Calculated properties

Compound; Space group; Functional; Vibrational free energy (50 K) [meV/atom]; Vibrational free energy (100 K) [meV/atom]; Vibrational free energy (200 K) [meV/atom]; Vibrational free energy (298 K) [meV/atom]; Vibrational free energy (600 K) [meV/atom]; Vibrational free energy (1000 K) [meV/atom]
pyrochlore Gd2Ir2O7; -; r²SCAN; 64; 62; 52; 34; -56; -232
KLiSi2O5; P21; r²SCAN; 88; 87; 78; 64; -13; -166
LiFeSi2O6; P21/c; r2SCAN+U; 90; 89; 83; 71; 4; -138
Li4Be3(PO4)3Br; P-43n; r²SCAN; 99; 98; 92; 81; 17; -117
C5H5ClCuN2O3; C2/c; r2SCAN+rVV10; 176; 175; 168; 157; 100; -17
Ca2NAt; R-3m; r²SCAN; 34; 30; 11; -19; -151; -386
AuSeO3; P-1; r2SCAN+rVV10; 64; 61; 47; 25; -77; -268
EuPtSi; P213; r²SCAN; 30; 24; 0.0; -35; -183; -439
SrMn6O11; Cmc21; r2SCAN+U; 69; 68; 60; 46; -33; -193
Ti2VC2; C2/m; r²SCAN; 76; 75; 70; 58; -14; -162
AuP; Imma; r²SCAN; 39; 33; 10; -22; -161; -403
orthorhombic Dy2TiO5; -; r²SCAN; 65; 64; 54; 37; -50; -222
Ca3Te2S; P-3m1; r2SCAN+rVV10; 27; 23; 2; -31; -173; -421
BiAu3O6; C2/m; r²SCAN; 58; 55; 41; 19; -85; -280
LaBiO2Te; I4mm; r²SCAN; 36; 31; 10; -20; -155; -393
NaMgAs; P4/nmm; r²SCAN; 31; 27; 8; -22; -157; -395
olivine-type NaErGeO4; -; r²SCAN; 64; 63; 53; 35; -57; -233
BaMnO2Br; Cmcm; r2SCAN+U; 47; 43; 25; -2; -124; -343
MoO2Cl2·H2O; Pmn21; r2SCAN+rVV10; 119; 116; 104; 84; -10; -185
Er2CuB4O10; P21/c; r²SCAN; 102; 101; 96; 86; 25; -106
Mn2CoSb; Imm2; r²SCAN; 27; 22; 1; -31; -174; -424
SbSe; P-3m1; r2SCAN+rVV10; 18; 10; -19; -60; -231; -518
MgScCrS4; Imma; r²SCAN; 45; 43; 31; 10; -96; -294
RbTlO2; R-3m; r²SCAN; 38; 35; 17; -11; -137; -363